Calculated properties

Compound & Symmetry & System & Functional & Remark & Result \\
\hline
Ge2O3H2 & R-3 & - & GW (G₀W₀@PBEsol) & - & strong optical absorption onset E_onset at 10 μm⁻¹ 7.700 eV; reflectivity at 589 nm 5.556 %; refractive index at 589 nm 1.617; extinction coefficient at 589 nm 0.000; refractive index at 193 nm 1.820; extinction coefficient at 193 nm 0.000 \\
HBr & Fm-3m & at p = 1.5 GPa & r2SCAN+rVV10 & - & reflectivity at 589 nm 43.29 %; refractive index at 589 nm 3.978; extinction coefficient at 589 nm 1.811; refractive index at 193 nm 0.405; extinction coefficient at 193 nm 0.194 \\
Fe2RuAl3 & P4/mmm & - & PET-OMat-S (machine-learned potential) & - & enthalpy of formation -0.42 eV per atom \\
K2FeSe2 & Ibam & - & TASK & - & largest atomic spin magnetic moment 3.526 Bohr magnetons \\
FePb2TaO6 & I4/m & - & GGA-PBEsol & not the ground state & average volume per atom 12.6 Å3/atom \\
BaCuSi2 & Cmcm & - & PET-OMat-S (machine-learned potential) & without LO-TO splitting & maximum zone-center phonon frequency (no LO-TO splitting) 330 1/cm \\
V7Cu & I4/mmm & - & r²SCAN & - & density 6.661 g/cm3; ⟨dNN⟩ 2.536 Å; lattice parameter a 4.182 Å; c lattice constant 11.98 Å; mean distance d_avg of the 8 nearest atoms from the Cu site 2.588 Å \\
CaSn2Te3 & P-3m1 & - & SevenNet-0 (machine-learned potential) & - & enthalpy of formation -0.74 eV per atom \\
MnFe2PdCo2 & P4mm & - & GGA-PBEsol & - & magnetic moment per atom 2.10 μ_B/atom \\
Pb2WTiO6 & C2/m & - & HSE & - & average volume per atom 12.4 Å3/atom \\
Sn5C3Ge2 & P3m1 & - & PET-MAD-S 1.6 (machine-learned potential) & - & frequency of the lowest Γ-point optical mode (negative values denote imaginary frequencies) 35.67 1/cm \\
Ti3Ag2 & I4/mmm & - & r²SCAN & - & average volume per atom 16.9 Å3/atom \\